Computed values

1. amorphous indium gallium oxide with an atomic In:Ga ratio of 1:1, O atom (bonded to 2 In and 1 Ga; 2.85 Å from the defect) at interstitial H (charge -1; as a hydroxyl; nearest metals Ga at 2.3 Å, Ga at 2.5 Å, In at 2.6 Å, Ga at 2.6 Å and In at 2.9 Å): r2SCAN (remark: not checked against measurements; a learned potential made the glass; metals trap two of the electrons, and in HSE06 such forms are almost never as stable as charge +1; includes a lasting rearrangement of the glass; without the cell's charged background, about 0.2 eV higher per unit of positive charge; with the core hole its sign may differ) initial-state O 1s binding-energy shift (relative to its element's mean in the defect-free film) -0.61 eV, initial-state O 1s binding-energy shift (relative to the same atom without the defect) -0.07 eV